Simulation summary

r2SCAN meta-GGA run on Pt2Y6C (P21/c) finished: plasma frequency = 1.66 eV, vF,rms = 1.69 ×10⁵ m/s, electrical resistivity times electron MFP = 32.5 ×10⁻¹⁶ Ω m², minimum plasma frequency = 1.53 eV, ωp,max = 1.83 eV, ρλ product along the best axis = 26.1 ×10⁻¹⁶ Ω m²
r2SCAN meta-GGA run on Pt2CoY6 (P21/c) finished: plasma frequency = 1.86 eV, vF,rms = 2.08 ×10⁵ m/s, electrical resistivity times electron MFP = 32.0 ×10⁻¹⁶ Ω m², minimum plasma frequency = 1.80 eV, ωp,max = 1.92 eV, ρλ product along the best axis = 29.5 ×10⁻¹⁶ Ω m²
r2SCAN meta-GGA run on TaCoB3 (Cmcm) finished: plasma frequency = 4.03 eV, vF,rms = 4.79 ×10⁵ m/s, electrical resistivity times electron MFP = 15.1 ×10⁻¹⁶ Ω m², minimum plasma frequency = 3.47 eV, ωp,max = 4.67 eV, ρλ product along the best axis = 11.2 ×10⁻¹⁶ Ω m²
r2SCAN meta-GGA run on Be12Nb (I4/mmm) finished: plasma frequency = 4.69 eV, vF,rms = 6.33 ×10⁵ m/s, electrical resistivity times electron MFP = 16.3 ×10⁻¹⁶ Ω m², minimum plasma frequency = 4.20 eV, ωp,max = 5.55 eV, ρλ product along the best axis = 11.4 ×10⁻¹⁶ Ω m²
r2SCAN meta-GGA run on GaZnHf (C2/m) finished: plasma frequency = 3.91 eV, vF,rms = 5.56 ×10⁵ m/s, electrical resistivity times electron MFP = 18.9 ×10⁻¹⁶ Ω m², minimum plasma frequency = 2.97 eV, ωp,max = 4.83 eV, ρλ product along the best axis = 13.2 ×10⁻¹⁶ Ω m²
r2SCAN meta-GGA run on CaPtCd (Pnma) finished: plasma frequency = 4.44 eV, vF,rms = 6.84 ×10⁵ m/s, electrical resistivity times electron MFP = 17.9 ×10⁻¹⁶ Ω m², minimum plasma frequency = 4.24 eV, ωp,max = 4.56 eV, ρλ product along the best axis = 17.1 ×10⁻¹⁶ Ω m²
r2SCAN meta-GGA run on TiVMn (Amm2) finished: plasma frequency = 2.21 eV, vF,rms = 1.93 ×10⁵ m/s, electrical resistivity times electron MFP = 21.7 ×10⁻¹⁶ Ω m², minimum plasma frequency = 1.86 eV, ωp,max = 2.40 eV, ρλ product along the best axis = 19.1 ×10⁻¹⁶ Ω m²
r2SCAN meta-GGA run on ordered Cu4Se1.5S1.5 (R-3m) finished: plasma frequency = 2.03 eV, vF,rms = 3.33 ×10⁵ m/s, electrical resistivity times electron MFP = 43.9 ×10⁻¹⁶ Ω m², minimum plasma frequency = 1.97 eV, ωp,max = 2.05 eV, ρλ product along the best axis = 43.1 ×10⁻¹⁶ Ω m²